Simulation summary

## AgSbSiO5 (Pnna)
DFT (r2SCAN) results
V/N: 13.5 Å^3/atom

## monoclinic TlZnB5O10(1 1 -1) (#14)
DFT (r2SCAN) results
E_surf: 0.66 J m⁻²